dissociation of adsorbed CCCHCO into adsorbed CCHCC and O on Cu(111) | RPBE//rev-vdW-DF2 (remark: not checked against measurements) | reaction energy with each species adsorbed separately 1.21 eV
the reaction AlI* → Al* + I* on Al/Ni-terminated NiAl(110) precovered with 10.7 O per nm², 0.94 nm² cell | rev-vdW-DF2 (remark: this method puts whole depositions too far uphill; the surface itself rearranges) | reaction energy with each species adsorbed separately 0.84 eV
conversion of adsorbed CH₃OH and adsorbed fluorine into adsorbed CH₃O and adsorbed HF on Mo(110) | rev-vdW-DF2 (remark: not checked against measurements) | reaction energy with each species adsorbed separately 0.11 eV
conversion of adsorbed CH₃C(O)₂CHC(CH)O and adsorbed oxygen into adsorbed CH₃C(O)₂CHC(C)O and adsorbed OH on Ru(101̄1) | RPBE//rev-vdW-DF2 (remark: not checked against measurements) | reaction energy with each species adsorbed separately 0.10 eV